DFT results

Mg6Cu16Si7-type Nb6Ni16Ge7 was studied in r²SCAN, where its elastic shear modulus equals 97 GPa and its Young's modulus E equals 253 GPa.
Within r²SCAN, the (10-1) facet of Mg2NiGe2 (C2/m) (without spin polarization) is found to have an electron work function of 3.98 eV.
MgCdZn2O4 (Pmn21) was studied in HSE, where its magnetic moment equals 0.00 μ_B/atom.
Within RPBE, the (010) facet of ordered Sr0.5Ca0.5Ag (Pmma) (slab: large) is found to have a RPBE-calculated hydrogen adsorption energy ΔE_H* of -0.369 eV.